Within ωB97X-D3(BJ), the product complex of the gas-phase protolysis Rh(cod)Cp + CH3OH → Rh(CH3O)(cod) + CpH (singlet; cod: 1,5-cyclooctadiene) is found to have a Rh-C distance (bond that the reaction breaks) of 2.37 Å, a Rh-C Mayer bond order (bond that the reaction breaks) of 0.69, a H-O distance (bond that the reaction breaks) of 4.54 Å, a H-O Mayer bond order (bond that the reaction breaks) of 0.00, a Rh-O distance (bond that the reaction forms) of 1.97 Å and a Rh-O Mayer bond order (bond that the reaction forms) of 0.59.

Rh(CH2CHCH2)3 + SiH3N(CH3)2 → Rh(CH2CHCH2)2(N(CH3)2) + SiH3CH2CHCH2 (ligand exchange, gas phase) was studied in ωB97X-D3(BJ), where its Rh-C distance (reacting bond in the first reactant) equals 2.13 Å, its Rh-C Mayer bond order (reacting bond in the first reactant) equals 1.77, its Hirshfeld charge on the Rh in the first reactant equals 0.39 e, its Si-N distance (reacting bond in the second reactant) equals 1.72 Å, its Si-N Mayer bond order (reacting bond in the second reactant) equals 1.11 and its Hirshfeld charge on the Si in the second reactant equals 0.34 e.

the transition state of the gas-phase protolysis Rh(EtCp)(CO)2 + HI → RhI(CO)2 + EtCpH (singlet path; EtCpH: 1-ethylcyclopentadiene) was studied in ωB97X-D3(BJ), where its Rh-C distance (breaking bond) equals 2.22 Å, its Rh-C Mayer bond order (breaking bond) equals 1.65, its H-I distance (breaking bond) equals 2.02 Å, its H-I Mayer bond order (breaking bond) equals 0.49, its Rh-I distance (forming bond) equals 3.68 Å and its Rh-I Mayer bond order (forming bond) equals 0.11.

Within ωB97X-D3(BJ), the post-reaction complex of the ligand exchange Rh(CH2CHCH2)3 + SiH(CH3)3 → RhH(CH2CHCH2)2 + Si(CH2CHCH2)(CH3)3 in the gas phase (multiplicity: singlet) is found to have a Rh-C distance (bond that the reaction breaks) of 2.22 Å, a Rh-C Mayer bond order (bond that the reaction breaks) of 1.02, a Si-H distance (bond that the reaction breaks) of 2.86 Å, a Si-H Mayer bond order (bond that the reaction breaks) of 0.02, a Rh-H distance (bond that the reaction forms) of 1.56 Å and a Rh-H Mayer bond order (bond that the reaction forms) of 0.74.

the transition state of the gas-phase protolysis RhCp(CO)2 + N2H4 → Rh(NH2NH)(CO)2 + CpH (singlet-state reaction) was studied in ωB97X-D3(BJ), where its Rh-C distance (breaking bond) equals 2.40 Å, its Rh-C Mayer bond order (breaking bond) equals 0.58, its H-N distance (breaking bond) equals 1.74 Å, its H-N Mayer bond order (breaking bond) equals 0.12, its Rh-N distance (forming bond) equals 2.06 Å and its Rh-N Mayer bond order (forming bond) equals 0.67.

gaseous Rh(CO)3(NO) was studied in PBE0-D3(BJ), where its Rh-C distance (centre to ligand) equals 1.951 Å, its Rh-N distance (centre to ligand) equals 1.781 Å, its intrinsic atomic orbital charge on the central Rh equals 0.65 e and its Bader charge on the central Rh equals 0.57 e.

the product complex of the gas-phase ligand exchange Rh(CH2CHCH2)(CO)2 + SiH3N(CH3)2 → Rh(N(CH3)2)(CO)2 + SiH3CH2CHCH2 (singlet) was studied in ωB97X-D3(BJ), where its Rh-C distance (bond that the reaction breaks) equals 2.33 Å, its Rh-C Mayer bond order (bond that the reaction breaks) equals 0.76, its Si-N distance (bond that the reaction breaks) equals 2.26 Å, its Si-N Mayer bond order (bond that the reaction breaks) equals 0.34, its Rh-N distance (bond that the reaction forms) equals 2.07 Å and its Rh-N Mayer bond order (bond that the reaction forms) equals 0.49.

Within ωB97X-D3(BJ), the gas-phase protolysis RhCp(CO)2 + N2H4 → Rh(NH2NH)(CO)2 + CpH is found to have a Rh-C distance (reacting bond in the first reactant) of 2.23 Å, a Rh-C Mayer bond order (reacting bond in the first reactant) of 1.68, a Hirshfeld charge on the Rh in the first reactant of 0.21 e, a H-N distance (reacting bond in the second reactant) of 1.02 Å and a H-N Mayer bond order (reacting bond in the second reactant) of 0.99.